Compound & System & Theory & Remark & Result \\
\hline
Ge(100)-(2×1), with one H on each dimer atom & etch step (*Ge)2(*GeH)GeF + F2(g) → (*Ge)(*GeH)GeF2 + *GeF (F2 breaking the Ge-Ge back bond), 1.28 nm² cell & r2SCAN+rVV10 & not checked against measurements & ΔE_rxn from isolated reactants to product -5.99 eV \\
the reaction Si3H8* → SiH3SiH2* + SiH3* on Co/Si-terminated CoSi(100) precovered with 8.5 Cl per nm² & 1.17 nm² cell & r2SCAN+rVV10//rev-vdW-DF2 & not checked against measurements; the surface itself rearranges; it may split as it lands; the layer rearranges into a higher form than its reference, and a lower one may exist; the slab's lower magnetic state isn't used & energy change of the surface reaction, each species adsorbed on its own 0.47 eV \\
surface step Al(acac)(CH3)2* → Al(acac)(CH3)* + CH3* over Ni(111) & acac: acetylacetonate & RPBE//rev-vdW-DF2 & this method puts whole depositions too far uphill; a pose with a barely broken bond is lower & energy change of the surface reaction, each species adsorbed on its own -0.55 eV \\
reaction SiH3CH3* → CH3* + SiH3* on Si-terminated MnP-type RhSi(011) (axes b < a < c) precovered with 4.4 CH2CHCH2 per nm² & surface cell area 1.58 nm² & rev-vdW-DF2 & not checked against measurements; the layer rearranges into a higher form than its reference, and a lower one may exist & energy change of the surface reaction, each species adsorbed on its own -0.20 eV \\
decomposition of SiClI* into SiCl* and I* over Ni/Si-terminated NiSi(010) (lattice constants ordered b < a < c) & - & optB88-vdW//rev-vdW-DF2 & not checked against measurements & energy change of the surface reaction, each species adsorbed on its own -0.29 eV \\
the reaction SiBr2CH3* → SiBrCH3* + Br* on Si-terminated Mo5Si3(110) & - & rev-vdW-DF2 & not checked against measurements & energy change of the surface reaction, each species adsorbed on its own -0.93 eV \\
Si2H6* dissociation to 2 SiH3* on Ir(111) pre-covered with 7.8 Cl atoms/nm² & surface cell area 1.03 nm² & r2SCAN+rVV10//rev-vdW-DF2 & not checked against measurements; the layer rearranges into a higher form than its reference, and a lower one may exist; a pose with a barely broken bond is lower; an adsorbed state may be short-lived; it may split as it lands; a bond is so stretched that an adsorbate may be little more than its pieces; the search may have missed a lower arrangement of the layer & energy change of the surface reaction, each species adsorbed on its own -2.62 eV \\
α-cristobalite SiO2(101) slab with 4.9 single Si–OH groups per square nanometer of surface & reaction O-AlBr2* + H2O → O-AlBr(OH)* + HBr (co-reactant's ligand exchange; following O-H* + AlBr3 → O-AlBr2* + HBr; the grafted Al is bonded to one O and one OH of the surface), 1.63 nm² supercell & r2SCAN+rVV10 & not checked against measurements & reaction energy from separated reactants to separated products 0.55 eV; E(separated products) − E(separated reactants) at the best site found 0.07 eV \\
elementary step HCOOH* ⟶ CHOH* + O* on a Ru(10-15) surface precovered with 2,4-dimethylpentadienyl (C7H11) at 1.2 nm⁻² & 1.69 nm² cell, dmpd: 2,4-dimethylpentadienyl & optB88-vdW//rev-vdW-DF2 & not checked against measurements & energy change of the surface reaction, each species adsorbed on its own -0.68 eV \\
LaAlO3 in the amorphous state & reaction Al-O + H2O → Al-OH + H-O of one molecule with one Al-O bond, for one 1.73 Å bond taken as typical, with O (coordinated to 2 Al and 2 La, at 84°, 118° and 131° to the bond) displaced from the attacked Al (4-fold coordinated by O) & PBE0-D3(BJ) on r2SCAN+rVV10 geometries & the same calculation in r2SCAN+rVV10 missed its lab check on reaction energies; a learned potential made the glass; other bonds change too; the search is unsure in glasses with a metal; the attacked bond doesn't fully break & ΔE_rxn (vs. free molecule + empty glass, negative = favourable) 0.91 eV \\
surface reaction ZrHBr3* → ZrBr3* + H* on aluminum-terminated D023-ZrAl3(110) & - & RPBE//rev-vdW-DF2 & this method puts whole depositions too far uphill & energy change of the surface reaction, each species adsorbed on its own 0.47 eV \\
clean GaAs(110) & etch step F2(g) → F (on 1 As) + F (on 1 Ga) (F2 breaking its F-F bond), 1.35 nm² surface cell & r2SCAN+rVV10 & not checked against measurements & ΔE_rxn from isolated reactants to product -6.21 eV \\
CFO* → CF* + O* on Rh(100) & - & r2SCAN+rVV10//rev-vdW-DF2 & not checked against measurements & energy change of the surface reaction, each species adsorbed on its own -0.13 eV \\
dissociation of adsorbed HI into H and I on the mixed Al/Rh-terminated (110) surface of RhAl at a precoverage of 4.9 I per nm² & surface cell area 1.01 nm² & optB88-vdW//rev-vdW-DF2 & not checked against measurements; an adsorbed state may be short-lived & energy change of the surface reaction, each species adsorbed on its own -1.05 eV \\
amorphous Ta3N5 & reaction Ta-N + CH3OH → Ta-OCH3 + H-N of one molecule with one Ta-N bond, at one 1.98 Å bond picked for a low transition state, with the attacked Ta bonded to 5 N, and the leaving N to 3 Ta at angles of 95° and 159° to the bond & r2SCAN+rVV10 & this method missed its lab check on reaction energies; a learned potential made the glass; the search is unsure in glasses with a metal; the attacked bond doesn't fully break & ΔE_rxn (vs. free molecule + empty glass, negative = favourable) 0.52 eV \\
reaction AlH2(Me-amd)* → AlH2* + Me-amd* on Al-terminated NiAl(100) & Me-amd: N,N'-dimethylacetamidinate & optB88-vdW//rev-vdW-DF2 & this method puts whole depositions too far uphill & energy change of the surface reaction, each species adsorbed on its own 0.16 eV \\
amorphous La2O3 & reaction La-O + CH3OH → La-OCH3 + H-O of one molecule with one La-O bond, at one 2.41 Å bond picked as typical, with the attacked La bonded to 6 O, and the leaving O to 4 La at angles of 95°, 98° and 110° to the bond & r2SCAN+rVV10 & this method missed its lab check on reaction energies; a learned potential made the glass; other bonds change too; the search is unsure in glasses with a metal; the molecule falls apart with no barrier; the attacked bond doesn't fully break; the search may have missed a lower form & ΔE_rxn (vs. free molecule + empty glass, negative = favourable) 0.55 eV \\
reaction Ti(CH3CH(CH3)O)4* → Ti(CH3CH(CH3)O)3(CH3C(CH3)O)* + H* on Si/Ti-terminated C54-TiSi2(131) (axes a < b < c) & - & optB88-vdW//rev-vdW-DF2 & this method puts whole depositions too far uphill & energy change of the surface reaction, each species adsorbed on its own 0.26 eV \\
the reaction CH2CH* → CH2C* + H* on Hf/N-terminated HfN(100) & - & RPBE//rev-vdW-DF2 & not checked against measurements & energy change of the surface reaction, each species adsorbed on its own 0.66 eV \\
surface reaction SiI3(a) → SiI2(a) + I(a) on the Si termination of hexagonal MoSi2(10-11) & - & r2SCAN+rVV10//rev-vdW-DF2 & not checked against measurements; the surface itself rearranges; an adsorbate has partly split & energy change of the surface reaction, each species adsorbed on its own -0.84 eV \\
reaction AlH(dmap)* → Al(dmap)* + H* on Al-terminated Ni2Al3(10-11) & dmap: 1-dimethylamino-2-propoxide & RPBE//rev-vdW-DF2 & this method puts whole depositions too far uphill & energy change of the surface reaction, each species adsorbed on its own -0.06 eV \\
hydroxylated wurtzite ZnO(0001) facet with bridging OH groups at a density of 5.6 per square nanometre & reaction O-H* + O-ZnCl* → (O)2Zn* + HCl (later ligand exchange; following O-H* + ZnCl2 → O-ZnCl* + HCl; the grafted Zn is bonded to one O and one OH of the surface), 1.08 nm² supercell & r2SCAN+rVV10 & not checked against measurements; the polar slab has an unscreened field & energy of the separated products relative to the initial state 2.99 eV; reaction energy to the separated products, at the best site found 2.81 eV; reaction energy to the bound products, pre-desorption 2.51 eV; energy change on desorption of the product molecule (adsorbed → gas) 0.48 eV \\
elementary step CH3OH* → CH3* + OH* on Mo(110) at an I precoverage of 6.2 nm⁻² & surface cell area 1.12 nm² & rev-vdW-DF2 & not checked against measurements & energy change of the surface reaction, each species adsorbed on its own -1.21 eV \\
reaction cyclo[CCHCHCHCH]* → CHCHCHCHC* on Al/Cu-terminated η2-CuAl(001) (axes b < c < a) & - & optB88-vdW//rev-vdW-DF2 & not checked against measurements & energy change of the surface reaction, each species adsorbed on its own 0.99 eV \\
otherwise H-covered 3C-SiC(001)-2×1 & reaction SiHCl(g) → SiHCl* (addition to dangling bonds; one Si atom bonds to the bare site) at a bare Si atom, a neighbouring Si bears H, 1.52 nm² cell & ωB97M-V//r2SCAN+rVV10 & not checked against measurements & energy of reaction, from isolated reactants to product -2.10 eV \\
otherwise clean InN(10-10) & reaction CH3* + H* → CH4(g) (recombinative desorption) at two bonded surface atoms (In-CH3 and N-H), 1.61 nm² cell & RPBE//r2SCAN+rVV10 & not checked against measurements & E_rxn to fully separated products 1.11 eV; E_rxn, adsorbed final state, no desorption 1.21 eV; energy needed to release the adsorbed product into the gas phase -0.10 eV \\
adsorbate-free anatase TiO2(001) & etch step *Ti + *OH + HCl(g) → *Ti-Cl + H2O(g) (HCl turning OH into H2O; once the site has reacted with 1 HCl), 1.28 nm² surface cell & ωB97M-V//r2SCAN+rVV10 & not checked against measurements; other bonds change too; the surface is metastable, as it has a lower form & ΔE from separated reactants to adsorbed products, prior to desorption -2.06 eV \\
reaction H2* → 2 H* on Ru/Si-terminated CsCl-type RuSi(110) precovered with 8.2 Cl per nm² & surface cell area 0.97 nm² & optB88-vdW//rev-vdW-DF2 & not checked against measurements; the layer rearranges into a higher form than its reference, and a lower one may exist; the surface itself rearranges; the layer rearranges into a lower form than its reference; the layer has a lower arrangement that the search missed; the search may have missed a lower arrangement of the layer & energy change of the surface reaction, each species adsorbed on its own 0.58 eV \\
clean In0.5Ga0.5As(110) & etch step *Ga + *AsH2 + HBr(g) → *Ga-Br + AsH3(g) (HBr turning AsH2 into AsH3, with its Br going to Ga; once the site has reacted with 2 HBr), 1.46 nm² surface cell & HSE06-D3(BJ)//r2SCAN+rVV10 & not checked against measurements; other bonds change too; the alloy is an ordered stand-in & ΔEr for the most favorable site identified (isolated reactants → isolated products) -0.70 eV \\
hydroxylated α-Al2O3(0001), with 15.3 bridging OH per nm² & reaction O-H* + O-AlMe2* → (O)2AlMe* + CH4 (later ligand exchange; following O-H* + AlMe3 → O-AlMe2* + CH4; the grafted Al is bonded to one O and one OH of the surface), 1.37 nm² cell & ωB97M-V//r2SCAN+rVV10 & not checked against measurements & reaction energy to the separated products at the best site found -1.61 eV \\
H transfer to the surface (SiH2Cl2* → SiHCl2* + H*) on the Si-terminated Mo3Si(110) slab with a preadsorbed Cl layer of 8.9 atoms nm⁻² & surface cell area 1.35 nm² & rev-vdW-DF2 & not checked against measurements; it may split as it lands; the layer rearranges into a higher form than its reference, and a lower one may exist & energy change of the surface reaction, each species adsorbed on its own 0.79 eV \\
CH2CC* dissociation to CHCC* + H* on the CoSi2(110) surface exposing both Co and Si & - & r2SCAN+rVV10//rev-vdW-DF2 & not checked against measurements & energy change of the surface reaction, each species adsorbed on its own -0.14 eV \\